DFT results

crystal, system, theory, remark, mean H-N ICOHP for added H bonded to 1 N [eV], "avg. H-N bond order from ICOBI, added H on 1 N"
"GaN(0001) with F at three quarters of a monolayer relative to top Ga, after HF adsorption of 1.9 per nm²", lateral cell area of 1.05 nm², r²SCAN+rVV10, "a rebuilt layer, which a real surface needn't reach; from a provisional projection; the polar slab has an unscreened field", -8.91, 0.84